Simulation summary

Calculations on AlLaO6Te (space group No. 163) with r2SCAN yield an average on-site force constant of La of 156 N/m, an average on-site force constant of Al of 312 N/m, an average on-site force constant of Te of 796 N/m and an average on-site force constant of O of 241 N/m.
Calculations on O6Sr3V (space group No. 36) with r2SCAN yield an average on-site force constant of Sr of 118 N/m, an average on-site force constant of V of 812 N/m and an average on-site force constant of O of 180 N/m.